Calculations on ZrBa6O8 [Fm-3m] with r2SCAN meta-GGA yield a B/G ratio of 1.92, a v_l of 4.94 km s⁻¹, a transverse wave speed c_T of 2.74 km s⁻¹, a Debye-averaged speed of sound of 3.05 km s⁻¹, a Debye temperature θ_D of 330 K and a κ_min of 0.76 W/mK. Calculations on In11NiLa3 [P4/mmm] with r2SCAN meta-GGA (remark: metallic, and in good metals electrons carry most of the heat) yield a B/G ratio of 1.94, a v_l of 3.64 km s⁻¹, a transverse wave speed c_T of 2.01 km s⁻¹, a Debye-averaged speed of sound of 2.24 km s⁻¹, a Debye temperature θ_D of 227 K and a κ_min of 0.49 W/mK. Calculations on Ta2CTe2 [P-3m1] with r2SCAN+rVV10 (remark: metallic, and in good metals electrons carry most of the heat) yield a B/G ratio of 1.29, a v_l of 3.52 km s⁻¹, a transverse wave speed c_T of 2.17 km s⁻¹, a Debye-averaged speed of sound of 2.39 km s⁻¹, a Debye temperature θ_D of 264 K and a κ_min of 0.60 W/mK. With r2SCAN meta-GGA, we obtain for Cu6La2Ca [P6/mmm] (remark: metallic, and in good metals electrons carry most of the heat) a B/G ratio of 4.08, a v_l of 3.74 km s⁻¹, a transverse wave speed c_T of 1.61 km s⁻¹, a Debye-averaged speed of sound of 1.82 km s⁻¹, a Debye temperature θ_D of 198 K and a κ_min of 0.52 W/mK. With r2SCAN+rVV10, we obtain for C18H16CoN6O2S2 [P-1] a B/G ratio of 2.76, a v_l of 3.91 km s⁻¹, a transverse wave speed c_T of 1.93 km s⁻¹, a Debye-averaged speed of sound of 2.17 km s⁻¹, a Debye temperature θ_D of 298 K and a κ_min of 0.92 W/mK. Calculations on Ge5AsTe4 [I4/mmm] with r2SCAN+rVV10 (remark: metallic, and in good metals electrons carry most of the heat) yield a B/G ratio of 2.12, a v_l of 3.52 km s⁻¹, a transverse wave speed c_T of 1.90 km s⁻¹, a Debye-averaged speed of sound of 2.12 km s⁻¹, a Debye temperature θ_D of 216 K and a κ_min of 0.48 W/mK. Calculations on Zn2GeSe4 [I-4] with r2SCAN meta-GGA yield a B/G ratio of 1.67, a v_l of 3.95 km s⁻¹, a transverse wave speed c_T of 2.28 km s⁻¹, a Debye-averaged speed of sound of 2.53 km s⁻¹, a Debye temperature θ_D of 261 K and a κ_min of 0.57 W/mK. Calculations on InCaAs [P4/nmm] with r2SCAN+rVV10 (remark: metallic, and in good metals electrons carry most of the heat) yield a B/G ratio of 1.70, a v_l of 3.98 km s⁻¹, a transverse wave speed c_T of 2.29 km s⁻¹, a Debye-averaged speed of sound of 2.54 km s⁻¹, a Debye temperature θ_D of 253 K and a κ_min of 0.53 W/mK.